[r2SCAN] Hf₂Ta₂Al₃ [P6/mmm]: EFG V_zz (Hf) = 11.4 ×10²¹ V/m², EFG asymmetry parameter η at the Hf site = 0.00, magnitude of the Hf quadrupole coupling constant = 926 MHz, highest pure quadrupole resonance frequency of hafnium = 198 MHz, EFG V_zz (Ta) = 0.83 ×10²¹ V/m², EFG asymmetry parameter η at the Ta site = 0.00